DFT results

Compound, Case, Theory, Remark, Result
near-interface N vacancy in Si3N4/Si(001), "1.6 Å into the amorphous Si3N4 from interface 2, at a site bonded to 3 Si", TASK, one site in one model; the same calculation in HSE06 missed its lab check, effective U for charge state 0 0.08 eV
a Si dangling bond (backed by two Si and one O) near the interface of Al2O3 on Si(001), "0.6 Å into the Si from interface 1, the upper (001) face of Si against Al2O3", r2SCAN, one site in one model; the same calculation in HSE06 failed its lab check, effective U for charge state 0 0.33 eV
one N atom replacing one O atom in amorphous In-Ga-Zn oxide (In:Ga:Zn atomic ratio 4:1:1), "at an O site originally bonded to In at 2.14 Å, In at 2.18 Å, In at 2.24 Å, In at 2.40 Å", DD-PBE0, "a learned potential made the glass; not checked against measurements, and a related check on crystals missed; a single hole may be bound too weakly; one site in one model", effective U parameter (correlation energy) 0.03 eV
missing nitrogen atom near the interface of Al0.25Ga0.75N coherently grown on GaN(0001), "1.6 Å into the Al0.25Ga0.75N from interface 2, the N face, (000-1), of GaN against Al0.25Ga0.75N, at a site bonded to 1 Al + 3 Ga", TASK, one site in one model; the same calculation in HSE06 missed its lab check, effective U for charge state +2 -0.19 eV; effective U for charge state +1 2.90 eV; effective U for charge state 0 0.15 eV
SiO2 on a Si(110) substrate, "Si dangling bond (backed by three Si, a centre of the Pb family) near the interface, 0.8 Å into the Si from interface 2", TASK, one site in one model; the same calculation in HSE06 failed its lab check, effective U for charge state 0 1.10 eV
interstitial H near the interface of SiO2 on the polar faces of 4H-SiC, "1.5 Å into the amorphous SiO2 from interface 2, the C face, (000-1), of 4H-SiC against SiO2, bonded to 2 O at charge +1, bonded to 1 O at charge -1", HISS, "one site in one model; includes a wider rearrangement of the stack; the H stays a proton, with its electrons on the stack's own atoms; not converged with the cell's size; its depth differs with its charge; the same calculation in HSE06 missed its lab check", effective U for charge state 0 -0.53 eV
single N-for-O substitution in a low-density model of amorphous InGaZnO4 at 5.24 g/cm³, "at an O site originally bonded to Ga at 1.82 Å, Zn at 1.90 Å, In at 2.11 Å", HSE06, "a learned potential made the glass; not checked against measurements, and a related check on crystals missed; a single hole may be bound too weakly; one site in one model; includes a lasting rearrangement of the glass", effective U parameter (correlation energy) 0.68 eV
"threefold-coordinated Si atom bonded to two N and one O, close to the Si2N2O/Si(001) interface", 3.5 Å into the amorphous Si2N2O from interface 1, HISS, one site in one model; the same calculation in HSE06 missed its lab check, effective U for charge state 0 2.04 eV
an N vacancy near the interface of Si4O5N2 on Si(001), "3.4 Å into the amorphous Si4O5N2 from interface 1, at a site bonded to 3 Si", HISS, one site in one model; the defect moves or rebonds away from this site; includes a wider rearrangement of the stack; the same calculation in HSE06 missed its lab check, effective U for charge state 0 -0.06 eV
interstitial H near the interface of Si0.5Ge0.5 on Si(001) with the Si0.5Ge0.5 coherently strained, "6.8 Å into the Si from interface 1, bonded to 2 Si at charge +1, bonded to 1 Si at charge -1", HSE06, one site in one model; this method missed its lab check, effective U for charge state 0 -0.29 eV
interstitial O in non-crystalline In-Zn oxide of metal ratio In:Zn = 1:3, "at a site where it rests at charge 0 as a peroxide ion, with O bonded to Zn at 1.98 Å, In at 2.13 Å, and O bonded to Zn at 1.95 Å, Zn at 2.16 Å, Zn at 2.19 Å", HSE06, "a learned potential made the glass; not checked against measurements, and a related check on crystals missed; a single hole may be bound too weakly; one site in one model", effective U parameter (correlation energy) -0.29 eV
interstitial hydrogen near the interface between amorphous SiO2 and the underlying amorphous InGaZnO4, "6.0 Å into the amorphous SiO2 from interface 2, bonded to 1 O at charge +1, bonded to 1 Si at charge -1", r2SCAN, one site in one model; its depth differs with its charge; the same calculation in HSE06 missed its lab check, effective U for charge state 0 -2.96 eV
O vacancy near the interface of m-HfO2(001) on a-SiO2, "5.9 Å into the monoclinic HfO2 from interface 1, at a site bonded to 3 Hf", HSE06, one site in one model; this method missed its lab check, effective U for charge state +1 0.48 eV; effective U for charge state 0 1.38 eV; effective U for charge state -1 0.14 eV
arsenic dangling bond backed by two gallium atoms in the vicinity of the interface of Al2O3 with arsenic-terminated GaAs(001), "in the GaAs, 0.7 Å away from interface 1 with Al2O3, top (001) face, arsenic termination", HSE06, one site in one model; this method failed its lab check on Si and SiC, effective U for charge state 0 -0.39 eV
interstitial O2 in amorphous In-Ga-O (In:Ga = 1:1), "at a site beside a void where it rests at charge 0 as a triplet O2 molecule, with O bonded to In at 2.43 Å, and O bonded to In at 2.42 Å", HSE06, "a learned potential made the glass; not checked against measurements, and a related check on crystals missed; one site in one model", effective U parameter (correlation energy) 0.77 eV
one N atom replacing one O atom in amorphous In-Ga-Zn oxide (In:Ga:Zn atomic ratio 3:1:1), "at an O site originally bonded to Zn at 1.91 Å, In at 2.02 Å, In at 2.03 Å", HSE06, "a learned potential made the glass; not checked against measurements, and a related check on crystals missed; a single hole may be bound too weakly; one site in one model", effective U parameter (correlation energy) -0.17 eV
one N atom replacing one O atom in amorphous In-Ga-Zn oxide (In:Ga:Zn atomic ratio 5:1:6), "at an O site originally bonded to In at 2.14 Å, In at 2.20 Å, In at 2.21 Å", HSE06 (relaxed in HSE06), "a learned potential made the glass; not checked against measurements, and a related check on crystals missed; one site in one model", effective U parameter (correlation energy) -0.62 eV
interstitial H near the interface of amorphous Al2O3 on β-Ga2O3(-201), "0.0 Å into the β-Ga2O3 from interface 2, bonded to 1 O at charge +1, bonded to 1 Ga at charge -1", HISS, "one site in one model; the H stays a proton, with its electrons on the stack's own atoms; its depth differs with its charge; the same calculation in HSE06 missed its lab check", effective U for charge state 0 -2.28 eV
O vacancy in the vicinity of the a-InGaZn4O7/a-HfO2 interface, "0.9 Å into the amorphous InGaZn4O7 from interface 2, at a site bonded to 1 Hf + 1 In + 2 Zn", HISS, one site in one model; a nearby site is lower; a lower state of another sort isn't counted; not converged with the cell's size; a lower structure may be missing; the same calculation in HSE06 missed its lab check, effective U for charge state +1 0.14 eV
interstitial O2 molecule in a-InGaZnO of composition In:Ga:Zn = 3:2:1, "at a site beside a void where it rests at charge 0 as a triplet O2 molecule, with O bonded to no metal, and O bonded to no metal", HISS, "a learned potential made the glass; not checked against measurements, and a related check on crystals missed; one site in one model", effective U parameter (correlation energy) 0.05 eV
interstitial O in non-crystalline In-Ga oxide of metal ratio In:Ga = 3:1, "at a site where it rests at charge 0 as a peroxide ion, with O bonded to In at 2.12 Å, In at 2.13 Å, In at 2.63 Å, and O bonded to In at 2.16 Å, In at 2.41 Å, In at 2.54 Å", r2SCAN, "a learned potential made the glass; not checked against measurements, and a related check on crystals missed; a single hole may be bound too weakly; one site in one model", effective U parameter (correlation energy) -0.71 eV
interstitial O in non-crystalline Ga-Zn oxide of metal ratio Ga:Zn = 1:2, "at a site where it rests at charge 0 as a peroxide ion, with O bonded to Zn at 1.97 Å, Zn at 2.04 Å, Zn at 2.20 Å, and O bonded to Zn at 2.01 Å, Ga at 2.20 Å, Zn at 2.50 Å", HSE06, "a learned potential made the glass; not checked against measurements, and a related check on crystals missed; a single hole may be bound too weakly; one site in one model; includes a lasting rearrangement of the glass", effective U parameter (correlation energy) -0.59 eV
single Si vacancy in the near-interface region of HfO2 on (001)-oriented Si, "3.1 Å into the Si from interface 1, the upper (001) face of Si against HfO2, at a site bonded to 4 Si", HSE06, one site in one model; includes a wider rearrangement of the stack; the carrier is trapped on other atoms nearby; this method missed its lab check, effective U for charge state 0 0.46 eV
nitrogen substituting for oxygen in amorphous gallium zinc oxide with Ga:Zn = 2:1, "at an O site originally bonded to Ga at 1.85 Å, Ga at 1.92 Å, Zn at 2.20 Å, Zn at 2.24 Å", HSE06 (relaxed in HSE06), "a learned potential made the glass; not checked against measurements, and a related check on crystals missed; one site in one model; may include the glass's own relaxation", effective U parameter (correlation energy) 0.18 eV
interstitial hydrogen near the interface between amorphous Al2O3 and the underlying amorphous InGaZn4O7, "1.5 Å into the amorphous Al2O3 from interface 2, bonded to 1 O at charge +1, bonded to 2 Al at charge -1", r2SCAN, one site in one model; its depth differs with its charge; the same calculation in HSE06 missed its lab check, effective U for charge state 0 -3.59 eV
O vacancy in the vicinity of the a-Al2O3/a-HfO2 interface, "3.0 Å into the amorphous HfO2 from interface 2, at a site bonded to 2 Hf", HISS, one site in one model; a lower structure may be missing; the same calculation in HSE06 missed its lab check, effective U for charge state +1 0.48 eV
one N atom replacing one O atom in amorphous In-Ga-Zn oxide (In:Ga:Zn atomic ratio 2:1:3), "at an O site originally bonded to Zn at 1.89 Å, In at 2.05 Å, In at 2.12 Å", HSE06, "a learned potential made the glass; not checked against measurements, and a related check on crystals missed; a single hole may be bound too weakly; one site in one model", effective U parameter (correlation energy) 0.47 eV
O vacancy near the (0001)-oriented 4H-SiC/Al2O3 interface, "0.5 Å into the amorphous Al2O3 from interface 2, the C face, (000-1), of 4H-SiC against Al2O3, at a site bonded to 1 Al + 1 C", TASK, one site in one model; includes a wider rearrangement of the stack; the carrier is trapped on other atoms nearby; not converged with the cell's size; the same calculation in HSE06 missed its lab check, effective U for charge state 0 1.43 eV; effective U for charge state -1 -0.29 eV
Si_2O≡Si dangling bond near the interface in Si(001)/SiO2/Hf0.5Zr0.5O2, "0.5 Å into the Si from interface 4, the lower (001) face of Si against SiO2", r2SCAN, one site in one model; the same calculation in HSE06 failed its lab check, effective U for charge state 0 0.87 eV
peroxy linkage formed by self-trapped holes (charge state +2) in an amorphous oxide of In and Ga in the atomic ratio 1:5, "on atoms within a few Å of an O site at the top of the valence band, originally bonded to Ga at 1.77 Å, Ga at 1.79 Å", HISS, "a learned potential made the glass; not checked against measurements, and a related check on crystals missed; a single hole may be bound too weakly; one site in one model", effective U parameter (correlation energy) -0.23 eV
"interstitial H near the SiO2/Si0.75Ge0.25(001) interface, with Si0.75Ge0.25 strained to match Si", "5.6 Å into the amorphous SiO2 from interface 1, bonded to 1 O at charge +1, bonded to 1 Si at charge -1", TASK, one site in one model; its depth differs with its charge; the same calculation in HSE06 missed its lab check, effective U for charge state 0 -1.46 eV
O vacancy in the vicinity of the a-Al2O3/a-ZrO2 interface, "1.1 Å into the amorphous Al2O3 from interface 2, at a site bonded to 2 Al + 1 Zr", r2SCAN, one site in one model; a lower structure may be missing; the same calculation in HSE06 missed its lab check, effective U for charge state +1 -0.40 eV